Simulation summary

gas-phase dissociation NbPhF4⁺ → NbF4 + Ph⁺ by ωB97M-V//ωB97X-D3(BJ) (remark: not checked against measurements) → dissociation energy at 0 K 1.62 eV
SiO$_2$ film on the GaN(1$\bar{1}$00) substrate, Ga atom (bonded to 2 N at 1.89 to 1.94 Å and 1 Ga at 2.46 Å; 2.8 Å from the defect's centre; 1.9 Å into the GaN from the interface) at an N vacancy with added 2 H (charge +3; 0.3 Å into the amorphous SiO2 from the interface) in a stack by HSE06 ΔSCF (remark: atoms' shifts narrowly missed their lab check; one small model of the interface; atoms move off their sites; the passivant doesn't stay bonded at the defect; a lower structure may be missing) → core-level Ga 2p binding-energy shift (relative to the mean line inside the GaN without the defect) 1.66 eV
V_O in a-In-W-O (In:W = 5:1), mean over 7 sites with 4 In around the O site, Fermi level at the conduction band minimum, against ½O2 by HSE06 (remark: a learned potential made the glass; not checked against measurements; single trapped electrons weren't searched, and may be lower in hybrids) → formation energy (charge +2) 3.31 eV
wurtzite GaN in P63mc, S on N's site next to a vacancy of Ga, charge +1, spin 3/2, about C3v symmetry, nucleus: Ga with 4 N at 1.94 to 1.95 Å, 3.49 Å from the atom with the most spin, mean of 3 alike by r²SCAN on HSE06 geometries (remark: the ground state is unsure; the isotropic part lacks core polarization; in a test radical the isotropic part was over 25% off the all-electron value) → isotropic ⁶⁹Ga hyperfine coupling a -3.00 MHz, axial ⁶⁹Ga hyperfine coupling b (A∥ = a + 2b) 0.21 MHz